{"formula": "orthorhombic Ti₃GeO₈", "sg": "Cmmm", "xc": "GFN1-xTB (tight binding)", "orientationally averaged effective hole mass (harmonic average) [m_0]": 1.186}